{"formula": "Tl3PaU3S8", "sg": "R-3m, no. 166", "xc": "r²SCAN+rVV10", "E_hull [meV atom⁻¹]": 66, "E_coh [eV per atom]": 5.19, "mass density [g/cm^3]": 7.01, "formation energy E_f calculated with spin–orbit coupling (SOC) [eV per atom]": -1.377}
{"formula": "BaPr2PdO5", "sg": "P4/mbm, no. 127", "xc": "r2SCAN", "remark": "4f levels left out", "band gap pressure coefficient [meV/GPa]": 23.3, "computed band gap volume deformation potential [eV]": -3.05, "computed hydrostatic deformation potential of the lowest direct gap (dE/d ln V) [eV]": -2.67, "K [GPa]": 131}
{"formula": "Au13Ge2", "sg": "P-1, no. 2", "xc": "r2SCAN", "resistivity × MFP, worst axis [×10⁻¹⁶ Ω m²]": 23.0}
{"formula": "Mg2Ag2Zn3", "sg": "C2/m", "xc": "r2SCAN", "density of electronic states at εF [per eV per atom]": 0.27}